First-principles data

threefold-coordinated Si atom (Si_2O≡Si•) near the interface of La-doped HfO2/SiO2 on Si(001), 0.5 Å into the Si from interface 1, the upper (001) face of Si against SiO2, total charge 0, reaction: Si-H → bare Si + H in a nearby bond; HISS (remark: one path at one site in one model; the same calculation in HSE06 missed its lab check); forward barrier 3.19 eV; reverse barrier 0.70 eV; reaction energy (final less initial state) 2.50 eV
Si DB (SiO2≡Si•) near the SiO2/strained Si0.75Ge0.25(110) interface (Si0.75Ge0.25 lattice-matched to Si), 1.4 Å into the amorphous SiO2 from interface 1, total charge 0, reaction: Si-F + H2O → Si-OH + HF; r2SCAN+rVV10 (remark: one path at one site in one model; an end point may not be fully relaxed; more than one step, with one saddle converged; the reactants have a lower arrangement; not checked against measurements); forward barrier 0.55 eV
an N dangling bond (backed by three Ga) near the interface of SiO2 on the polar faces of GaN, 0.9 Å into the GaN from interface 2, the N face, (000-1), of GaN against SiO2, total charge 0, reaction: N-H → bare N + H on a nearby anion; r2SCAN (remark: one path at one site in one model; not checked against measurements); forward barrier 1.09 eV
a Ge dangling bond (backed by two Si and one Ge) near the interface of SiO2 on relaxed Si0.5Ge0.5(001), 0.5 Å into the Si0.5Ge0.5 from interface 2, total charge 0, reaction: Ge• + HCl → Ge-Cl + H; HSE06 (remark: one path at one site in one model; a route with other bond changes is lower; the released atom ends up bonded, not free; not checked against measurements); forward barrier 0.62 eV; reverse barrier 1.24 eV
SiO2/Si(001) interface with a nearby oxygen vacancy, 0.0 Å into the Si from interface 1, total charge 0, reaction: among the atoms of Si-Si + HCl, a step that breaks Si-Si and Cl-H and forms Si-H, Si-H and Si-Cl; r2SCAN+rVV10 (remark: one path at one site in one model; a more direct path may be much lower; not checked against measurements); forward barrier 1.12 eV; reverse barrier 0.55 eV
oxygen vacancy near the Al2O3/Al0.25Ga0.75N(0001) interface, 2.9 Å into the amorphous Al2O3 from interface 2, the N face, (000-1), of Al0.25Ga0.75N against Al2O3, total charge +1, reaction: H in the O vacancy → the vacancy + H on a nearby anion; HISS (remark: one path at one site in one model; not checked against measurements); forward barrier 2.64 eV; reverse barrier 0.60 eV; reaction energy (final less initial state) 2.04 eV
a regular Hf-O bond near the interface of HfO2 on Si(001), 1.7 Å into the amorphous HfO2 from interface 1, the upper (001) face of Si against HfO2, total charge 0, reaction: among the atoms of Hf-O + HF, a step that breaks Si-O, O-Hf, O-H and Hf-F and forms Si-F, O-H and O-Hf; HSE06 (remark: one path at one site in one model; a more direct path may be much lower; not checked against measurements); forward barrier 2.44 eV; reverse barrier 0.99 eV
a Ge dangling bond (backed by three Ge) near the interface of SiO2 on Ge(001), 1.1 Å into the Ge from interface 2, total charge 0, reaction: Ge• + H2O → Ge-OH + H; HISS (remark: one path at one site in one model; the released atom ends up bonded, not free; a higher saddle may be missing; not checked against measurements); forward barrier 1.84 eV; reverse barrier 0.70 eV